Calculations on the gas-phase dissociative ionization e⁻ + PMe2(NiPr2) → PMe2⁺ + NiPr2 + 2 e⁻ with B2GP-PLYP-D3(BJ)//ωB97X-D3(BJ) (remark: not checked against measurements) yield a thermochemical onset at 0 K of 10.81 eV.
Calculations on the gas-phase dissociative ionization e⁻ + YCp2(SH) → YCp(SH)⁺ + Cp + 2 e⁻ with ωB97M-V//ωB97X-D3(BJ) (remark: not checked against measurements) yield a thermochemical onset at 0 K of 10.13 eV.
Calculations on the gas-phase dissociative ionization e⁻ + TiCl3(hfac) → TiCl3⁺ + hfac + 2 e⁻ (hfac: hexafluoroacetylacetonato) with B2GP-PLYP-D3(BJ)//ωB97X-D3(BJ) (remark: not checked against measurements) yield a thermochemical onset at 0 K of 12.89 eV.
With B2GP-PLYP-D3(BJ)//ωB97X-D3(BJ), we obtain for the gas-phase ion-pair formation e⁻ + Fe(dmbd)(CO)3 → Fe(dmbd)(CO)2⁻ + CO⁺ + e⁻ (dmbd: 2,3-dimethylbutadiene) (remark: not checked against measurements; the double hybrid and the other functionals disagree; spin-contaminated) a thermochemical onset at 0 K of 15.67 eV.
With CCSD(T)//ωB97X-D3(BJ), we obtain for the gas-phase dissociative electron attachment e⁻ + SnCl3(NMe2) → SnCl3 + NMe2⁻ (remark: not checked against measurements) a thermochemical onset at 0 K of 2.13 eV.
With CCSD(T)//ωB97X-D3(BJ), we obtain for the gas-phase ion-pair formation e⁻ + SeH(NEt2) → SeH⁻ + NEt2⁺ (rearranged) + e⁻ (remark: not checked against measurements) a thermochemical onset at 0 K of 5.02 eV.
Calculations on the gas-phase dissociative electron attachment e⁻ + Ti(NMe2)3(OSiH3) → Ti(NMe2)2(OSiH3)⁻ + NMe2 with B2GP-PLYP-D3(BJ)//ωB97X-D3(BJ) (remark: not checked against measurements; a ground state's spin is unsure) yield a thermochemical onset at 0 K of 3.42 eV.
Calculations on gas-phase SbCl₂⁺ production via e⁻ + SbCl₂(NiPr₂) → SbCl₂⁺ + NiPr₂ + 2e⁻ with ωB97M-V//ωB97X-D3(BJ) (remark: not checked against measurements) yield a thermochemical onset at 0 K of 10.73 eV.
Calculations on the gas-phase dissociative ionization e⁻ + InH2(NMe2) → InH2 + NMe2⁺ (rearranged) + 2 e⁻ with PBE0-D3(BJ)//ωB97X-D3(BJ) (remark: not checked against measurements) yield a thermochemical onset at 0 K of 8.45 eV.
Calculations on H⁻ production by DEA to gas-phase MgH(NiPr₂) with Mg(NiPr₂) as the neutral fragment with r2SCAN-D4//ωB97X-D3(BJ) (remark: not checked against measurements) yield a thermochemical onset at 0 K of 2.20 eV.
Calculations on gas-phase electron-impact dissociative ionization of YCl₃·py to neutral YCl₃ + pyridine⁺, with 2 electrons outgoing (py: pyridine) with r2SCAN-D4//ωB97X-D3(BJ) (remark: not checked against measurements) yield a thermochemical onset at 0 K of 10.44 eV.
Calculations on the gas-phase dissociative ionization e⁻ + La(NH2)(NEtMe)2 → La(NH2)(NEtMe) + NEtMe⁺ (rearranged) + 2 e⁻ with PBE0-D3(BJ)//ωB97X-D3(BJ) (remark: not checked against measurements) yield a thermochemical onset at 0 K of 8.57 eV.
With r2SCAN-D4//ωB97X-D3(BJ), we obtain for the gas-phase dissociative electron attachment e⁻ + Mn(CF3)(CO)4 → Mn(CO)4⁻ + CF3 (remark: not checked against measurements; the double hybrid and the other functionals disagree) a thermochemical onset at 0 K of 0.08 eV.
With B2GP-PLYP-D3(BJ)//ωB97X-D3(BJ), we obtain for gas-phase Cr(CO)₅⁺ production via e⁻ + Cr(CO)₅(N₂) → Cr(CO)₅⁺ + N₂ + 2e⁻ (remark: this method's mean absolute error is over its lab check's limit; a ground state's spin is unsure) a thermochemical onset at 0 K of 9.97 eV.
Calculations on the gas-phase dissociative electron attachment e⁻ + MnCp(CO)(CNMe) → MnCp(CO) + CNMe⁻ (as loosely held pieces) (CNMe: methyl isocyanide) with r2SCAN-D4//ωB97X-D3(BJ) (remark: not checked against measurements; a ground state's spin is unsure) yield a thermochemical onset at 0 K of 1.75 eV.
With ωB97M-V//ωB97X-D3(BJ), we obtain for the gas-phase dissociative electron attachment e⁻ + ScCp2H → ScCp2⁻ + H (remark: not checked against measurements; a ground state's spin is unsure) a thermochemical onset at 0 K of 3.01 eV.
With B2GP-PLYP-D3(BJ)//ωB97X-D3(BJ), we obtain for dissociative electron capture by isolated Sb(tBu)Cl₂ molecules forming SbCl₂⁻ plus the tert-butyl radical (remark: not checked against measurements; a ground state's spin is unsure) a thermochemical onset at 0 K of 0.45 eV.
Calculations on the gas-phase ion-pair formation e⁻ + P(iPr)3 → P(iPr)2⁻ + iPr⁺ + e⁻ with B2GP-PLYP-D3(BJ)//ωB97X-D3(BJ) (remark: not checked against measurements) yield a thermochemical onset at 0 K of 9.18 eV.
Calculations on the gas-phase dissociative electron attachment e⁻ + Zr(OMe)4(NCMe) → Zr(OMe)4⁻ + MeCN (NCMe: acetonitrile) with ωB97M-V//ωB97X-D3(BJ) (remark: not checked against measurements) yield a thermochemical onset at 0 K of 0.82 eV.
Calculations on the gas-phase ion-pair dissociation e⁻ + HfF₄(AsH₃) → HfF₃(AsH₃)⁺ + F⁻ + e⁻ with CCSD(T)//ωB97X-D3(BJ) (remark: not checked against measurements) yield a thermochemical onset at 0 K of 9.76 eV.
With B2GP-PLYP-D3(BJ)//ωB97X-D3(BJ), we obtain for the gas-phase ion-pair formation e⁻ + GeMe3(NiPr2) → GeMe3⁻ + NiPr2⁺ (rearranged) + e⁻ (remark: not checked against measurements) a thermochemical onset at 0 K of 6.60 eV.
Calculations on the gas-phase ion-pair formation e⁻ + TiH(vinyl)3 → TiH(vinyl)2⁺ + C2H3⁻ + e⁻ with CCSD(T)//ωB97X-D3(BJ) (remark: not checked against measurements; some of this molecule's thresholds have a large triples correction) yield a thermochemical onset at 0 K of 9.07 eV.
With ωB97M-V//ωB97X-D3(BJ), we obtain for the gas-phase dissociative electron attachment e⁻ + ZrCl3(NiPr2) → ZrCl3⁻ + NiPr2 (remark: not checked against measurements; a ground state's spin is unsure) a thermochemical onset at 0 K of 2.52 eV.
With PBE0-D3(BJ)//ωB97X-D3(BJ), we obtain for the gas-phase dissociative ionization e⁻ + Mg(NEtMe)2 → Mg(NEtMe) + NEtMe⁺ (rearranged) + 2 e⁻ (remark: not checked against measurements) a thermochemical onset at 0 K of 8.06 eV.
Calculations on the gas-phase dissociative electron attachment e⁻ + ScH(NEtMe)2 → Sc(NEtMe)2 + H⁻ with PBE0-D3(BJ)//ωB97X-D3(BJ) (remark: not checked against measurements) yield a thermochemical onset at 0 K of 2.43 eV.
Calculations on the gas-phase dissociative ionization e⁻ + W(CO)4(NCMe) → W(CO)4⁺ + MeCN + 2 e⁻ (NCMe: acetonitrile) with ωB97M-V//ωB97X-D3(BJ) (remark: not checked against measurements; far from the other functionals) yield a thermochemical onset at 0 K of 9.50 eV.
With CCSD(T)//ωB97X-D3(BJ), we obtain for the gas-phase DEA reaction TaCl₄(NH₂) + e⁻ → TaCl₃(NH₂)⁻ + Cl (remark: not checked against measurements) a thermochemical onset at 0 K of 2.44 eV.
Calculations on the gas-phase dissociative electron attachment e⁻ + Sb(SMe)3 → Sb(SMe)2⁻ + SMe with CCSD(T)//ωB97X-D3(BJ) (remark: not checked against measurements) yield a thermochemical onset at 0 K of 0.61 eV.
Calculations on the gas-phase dissociative ionization e⁻ + Y(NH2)(OEt)2 → Y(OEt)2 + NH2⁺ + 2 e⁻ with PBE0-D3(BJ)//ωB97X-D3(BJ) (remark: not checked against measurements) yield a thermochemical onset at 0 K of 14.95 eV.
Calculations on the gas-phase dissociative ionization e⁻ + CrO2(NEtMe)2 → CrO2(NEtMe) + NEtMe⁺ (rearranged) + 2 e⁻ with B2GP-PLYP-D3(BJ)//ωB97X-D3(BJ) (remark: not checked against measurements; the double hybrid and the other functionals disagree; spin-contaminated) yield a thermochemical onset at 0 K of 9.61 eV.
With PBE0-D3(BJ)//ωB97X-D3(BJ), we obtain for gas-phase dissociative attachment (e + SbH₂(NiPr₂) → NiPr₂ + SbH₂⁻) (remark: not checked against measurements) a thermochemical onset at 0 K of 0.58 eV.
Calculations on the gas-phase dissociative electron attachment e⁻ + Zr(OMe)4(SMe2) → Zr(OMe)3(SMe2) + OCH3⁻ with B2GP-PLYP-D3(BJ)//ωB97X-D3(BJ) (remark: not checked against measurements) yield a thermochemical onset at 0 K of 3.41 eV.